DFT results

| Formula | Symmetry | Case | Functional | Remark | Surface energy [J/m²] |
|---|---|---|---|---|---|
| rhombohedral MnFeNi2 | R3m | (11-20) slab, 4.9 Å thick | r²SCAN | doubtful | 2.08 |
| La2AsSb | P63/mmc | (11-20) surface, 11.0 Å film | r2SCAN+rVV10 | - | 1.12 |
| YAP (yttrium orthoaluminate) | - | (001) slab, 10.3 Å thick | MACE-MPA-0 (machine-learned potential) | - | 1.44 |
| orthorhombic Sc3Se2S | Immm | (001) slab, 11.4 Å thick | HISS | doubtful: it includes the strain energy of another functional's geometry | 0.69 |
| tetragonal Y4ScAg5 | P4/mmm | (110) slab, 5.0 Å thick | GGA-PBEsol | - | 1.12 |
| orthorhombic OsSi2 (osmium disilicide) | Cmce | (110) slab, 9.5 Å thick | optB86b-vdW | doubtful: it includes the strain energy of another functional's geometry | 1.81 |
| tetragonal ordered Ge0.5Si0.5O2 | P-42_1m | (001) slab, 5.6 Å thick | MACE-MPA-0 (machine-learned potential) | - | 0.73 |
| monoclinic TiCoSi | P2_1/m | (010) slab, 5.5 Å thick | vdW-DF2 | doubtful: it includes the strain energy of another functional's geometry | 2.16 |
| YbAuSb | P63mc | (10-10) surface, 16.1 Å film | HSE | doubtful: it includes the strain energy of another functional's geometry | 0.90 |
| tetragonal Co4Ga3Ge | P4/mmm | (110) slab, 10.0 Å thick | HSE | doubtful: it includes the strain energy of another functional's geometry | 1.00 |
| cubic Ta2MoFe | Fm-3m | (110) slab, 4.4 Å thick | GGA-PBEsol | - | 2.84 |
| BeZn2S3 | Imm2 | (010) surface, 5.5 Å film | GGA-PBEsol | - | 0.63 |
| orthorhombic RuIrCo3 | Imm2 | (010) slab, 5.3 Å thick | r²SCAN | doubtful: it includes the strain energy of another functional's geometry | 2.44 |
| tetragonal Ti3IrRh2 | P4/mmm | (101) slab, 8.4 Å thick | r2SCAN+D3(BJ) | - | 2.82 |
| orthorhombic KNaPdSe2 | Cmc2_1 | (110) slab, 10.7 Å thick | WC | doubtful: it includes the strain energy of another functional's geometry | 0.83 |
| tetragonal KHI2 | I4/mcm | (100) slab, 11.8 Å thick | vdW-DF3-opt1 | - | 0.20 |